Computed values

1. Si(100)-(2×1), with one Br on each dimer atom, etch step (*Si)2(*SiBr)SiBr + HF(g) → (*Si)2SiBrF + *SiHBr (HF breaking the Si-Si dimer bond), 1.18 nm² cell: r²SCAN+rVV10 zero-point correction to the activation barrier (from the adsorbed state) -0.12 eV, zero-point correction to the transition-state energy (relative to the separated reactants) -0.07 eV, zero-point correction to the adsorption energy before reaction 0.05 eV, zero-point correction to the reaction energy (from the separated reactants to the product) 0.03 eV
2. OH-terminated α-cristobalite SiO$_2$(101) with 4.9 OH nm⁻² as single silanols, reaction O-Ti(OEt)3* + H2O → O-Ti(OH)(OEt)2* + EtOH (co-reactant's ligand exchange; following O-H* + Ti(OEt)4 → O-Ti(OEt)3* + EtOH; the grafted Ti is bonded to one O of the surface), periodic cell with a 1.63 nm² cross section: r²SCAN+rVV10 zero-point correction to the activation barrier (from the adsorbed state) -0.10 eV, zero-point correction to the transition-state energy (relative to the separated reactants) 0.03 eV, zero-point correction to the adsorption energy before reaction 0.13 eV, zero-point correction to the reaction energy (from the separated reactants to the separated products) 0.06 eV